| Formula | Space group | Theory | Atomic volume [Å³/atom] |
|---|---|---|---|
| Heusler Co2MnSb | Fm-3m | CHGNet 0.3.0 (machine-learned potential) | 14 |